Calculated properties

Compound & Space group & Case & Method & Remark & Result \\
\hline
melt-quenched TaN film of about 20 Å thickness between two fcc Ir(111) crystals & - & lowest-E of 3 small samples, bottom → top, close-packed rows ∥, leads aligned & r2SCAN + Landauer transport & this method missed its lab check on sharp joins of pure metals; a learned potential made the glass & RA product 9.18 fΩ m²; mean electron reflection probability 94.6 %; areal Landauer conductance 0.1031 ×10¹⁵ S/m² \\
4H-SiC & P63mc & F on C's site, in its lowest form at each charge & DD-r2SCAN & not checked against measurements & min eig(P$_{ij}$), elastic dipole tensor, q = +3, E$_{F}$ − E$_{VBM}$ = 0 (positive for expansion) -1.7 eV; elastic dipole P$_{mid}$ (intermediate eigenvalue, positive for outward expansion of the crystal), charge +3, E$_{F}$ = VBM 10.1 eV; elastic dipole tensor, max. principal value (q = +3, E$_{F}$ at VBM, > 0 for expansion) 12.3 eV \\
OH-terminated amorphous Al$_{2}$O$_{3}$ (7.2 OH nm⁻²) & - & reaction O-H* + Mo(NtBu)2(NMe2)2 → O-Mo(NtBu)2(NMe2)* + HNMe2 (Mo(NtBu)2(NMe2)2 = bis(tert-butylimido)bis(dimethylamido)molybdenum) at a full inhibitor layer of bis(dimethylamino)dimethylsilane (bound by SiMe2(NMe2)2 + H* → SiC4H12N* + C2H7N; 1.8 per nm²), less one molecule per cell,, 10 Pa gas pressure, 1.11 nm² cell & transition-state theory on rev-vdW-DF2//r2SCAN+rVV10 & not checked against measurements; crowded by its periodic images; from a constrained structure, not a true saddle; one patch of a glass that a learned potential made; the slab has a lower form; the top may be a constrained point on the way into the layer; with estimated vibrations & Arrhenius activation energy of the surface reaction starting from the adsorbed state at 250 °C 0.83 eV; log10 of the rate constant from the adsorbed state in s⁻¹ at 250 °C 4.0 \\
bare NiAl(110) & - & surface Al atom (bonded to 6 Ni and 4 Al, and to In of the adsorbate; 0.1 Å below the adsorbate-free surface's top heavy atom; one of 2 alike) beside reacted InMe3 (split into C2H6In (on Al and Ni) and CH3 (on Al and Ni)), coverage 1.08 per nm² & r2SCAN+rVV10 & other products may be lower & d$_{min}$(Al–Ni) 2.45 Å; longest Al–Ni bond length 2.52 Å; min. Al-Al bond distance 2.82 Å; upper end of the Al–Al bond-length range 2.91 Å; d(Al–In_ads) 3.03 Å \\
rocksalt zirconium(III) nitride & - & Mn dopant on a Zr site & PBEsol & not checked against measurements & formation energy relative to the unstrained crystal at -1.5% hydrostatic volume strain -63 meV; formation energy relative to the unstrained crystal at +1.5% hydrostatic volume strain 56 meV; change in defect formation energy at -2% biaxial strain in the (001) plane -191 meV; change in defect formation energy at +2% biaxial strain in the (001) plane 70 meV; formation energy change ΔE$_{form}$ (uniaxial stress ∥ [100], -1% strain) -36 meV; formation energy change ΔE$_{form}$ (uniaxial stress ∥ [100], +1% strain) 19 meV \\
Al adatom on Al-terminated L12 Al3Zr(110) & - & bulk-terminated, minimum-surface-energy termination & RPBE + transition-state theory with r2SCAN vibrations & the same calculation in r2SCAN missed its lab check on pure metals' adatoms & log10 of the defect diffusion coefficient along [001] in cm²/s at 300 °C -8.3; log10 surface mass diffusivity δD [cm³/s], stoichiometric crystal, [001] direction, 100 °C -24.7; log10 surface mass diffusivity δD [cm³/s], stoichiometric crystal, [001] direction, 300 °C -19.5; log10 surface mass diffusivity δD [cm³/s], stoichiometric crystal, [001] direction, 400 °C -18.0 \\
W (110), bare & - & reaction Mo(NtBu)2(NMe2)2 → Mo(NtBu)2(NMe2)* + NMe2* (Mo(NtBu)2(NMe2)2 = bis(tert-butylimido)bis(dimethylamido)molybdenum) at a full inhibitor layer of acetic acid (bound by AcOH → C2H3O2* + ½ H2; 7.4 per nm²), 10 Pa gas pressure, 1.48 nm² cell & transition-state theory on r2SCAN+rVV10 & not checked against measurements; from a constrained structure, not a true saddle; the final products' energy is unknown; the inhibitors move aside, over an unknown barrier; with estimated vibrations & log10 of the net rate per site in s⁻¹ at 150 °C, ignoring competing reactions -84.4; log10 of the net rate per site in s⁻¹ at 250 °C, ignoring competing reactions -69.6; log10 of the net rate per site in s⁻¹ at 350 °C, ignoring competing reactions -59.4 \\
H interstitial near SiO$_{2}$ on polar-face 4H-SiC & - & 4.1 Å into the amorphous SiO2 from interface 2, the C face, (000-1), of 4H-SiC against SiO2, bonded to 1 O at charge +1, bonded to 1 Si at charge -1 & HSE06 & one site in one model; this method missed its lab check & (+1/-1) charge transition level above the VBM of 4H-SiC 2.63 eV; +1/-1 defect level measured down from the conduction-band bottom of 4H-SiC 0.51 eV; +1/-1 CTL referenced to the VBM of amorphous SiO$_{2}$ 4.83 eV; conduction band minimum of amorphous SiO$_{2}$ minus the (+1/-1) charge transition level 2.65 eV \\
reaction of [Zn(H$_{2}$O)$_{6}$]²⁺ with C$_{2}$H$_{3}$N in water to give [Zn(C$_{2}$H$_{3}$N)(H$_{2}$O)$_{5}$]²⁺ and H$_{2}$O & - & ligand, in any protonation state: acetonitrile & PBE0-D3(BJ)/SMD//B3LYP-D4 with 12 explicit outer waters & the same calculation in ωB97M-V/SMD missed its lab check; the method's mean absolute error on like measurements is 2.2 log units & log10 K$_{assoc}$ at T = 25 °C 2.0 \\
BuSH adsorbed on Ir(111), with a quarter layer of O in fcc hollows (2×2) & - & molecularly adsorbed at 0.98 per nm² & r2SCAN+rVV10 & not checked against measurements & E$_{ads}$ (negative for stable adsorption) -2.05 eV \\
Si & Fd-3m & ordered alloy with Sn on 1 of 8 Si sites, neutral Si7Sn cell of symmetry P-43m, in shear on (111) along [11-2], other stresses relaxed & RPBE & - & true shear stress at a shear strain of 1.4% 0.64 GPa; true shear stress at a shear strain of 3.5% 1.57 GPa; true shear stress at a shear strain of 7% 2.95 GPa; true shear stress at a shear strain of 10.5% 4.08 GPa; true shear stress at a shear strain of 14% 4.96 GPa; true shear stress at a shear strain of 17.5% 5.58 GPa \\
isolated neutral Ti–Nb diatomic system & - & energetically most favorable electronic state identified & scalar-relativistic r2SCAN & - & energy of the highest occupied orbital at an internuclear distance of 0.6 Å -3.39 eV; energy of the highest occupied orbital at an internuclear distance of 0.7 Å -3.27 eV; energy of the highest occupied orbital at an internuclear distance of 0.8 Å -3.26 eV; energy of the highest occupied orbital at an internuclear distance of 0.9 Å -4.59 eV; energy of the highest occupied orbital at an internuclear distance of 1 Å -4.86 eV; energy of the highest occupied orbital at an internuclear distance of 1.1 Å -4.64 eV \\
Mg/Ti co-substituted wurtzite Al$_{0.67}$Sc$_{0.33}$N with cation-site fractions of 8.33% Mg and 8.33% Ti & - & relaxed lattice parameters and positions (zero stress), one Al$_{24}$Sc$_{16}$Ti$_{4}$Mg$_{4}$N$_{48}$ SQS, no configurational averaging & r2SCAN+rVV10 & - & mass density 3.420 g/cm3; effective polar phonon frequency normal to the c axis 600 cm^-1; effective polar-mode frequency along the c-axis 443 cm^-1 \\
amorphous SiO$_{2}$ surface with 4.1 OH groups per nm² & - & band of the O-H stretch of hydrogen-bonded OH bonded to Si (mixed with the C-H stretch of CH3 bonded to N; the 3rd highest in wavenumber of 3 such; one mode per cell) at the reacting site before the step O-H* + O-SiMe2(NMe2)* → (O)2SiMe2* + HNMe2 (earlier: SiMe2(NMe2)2 binds at O-H and loses NMe2 as HNMe2), 1.5 nm² supercell & r2SCAN+rVV10 & such values missed their lab check in r2SCAN+rVV10; one small patch, and a learned potential made the glass; rough for a hydrogen-bonded group & Morse-corrected vibrational frequency 2728 cm^-1 \\
isolated neutral P–Pt diatomic system & - & pair energy minus the sum of the isolated-atom energies, lowest state found & scalar-relativistic ωB97M-V & not checked against measurements & interatomic potential energy U(r) at r = 0.6 Å 914.3 eV; interatomic potential energy U(r) at r = 0.7 Å 541.3 eV; interatomic potential energy U(r) at r = 0.8 Å 331.0 eV; interatomic potential energy U(r) at r = 0.9 Å 203.3 eV \\
In-Ga-Zn oxide (amorphous, 5:1:6 metal atomic ratio) & - & Zn atom (bonded to 4 O; 3.19 Å from the defect) (the higher in coupling of 2 such) at an O vacancy holding two H (charge 0; as two H on metals; the missing O was bonded to 2 In and 1 Ga; nearest metals Ga at 1.8 Å, In at 2.1 Å, Zn at 3.0 Å, In at 3.2 Å and Zn at 3.4 Å) & HSE06 on r2SCAN geometries & such values missed their lab check; a learned potential made the glass; includes a lasting rearrangement of the glass & zinc-67 quadrupolar coupling C_Q -18.4 MHz \\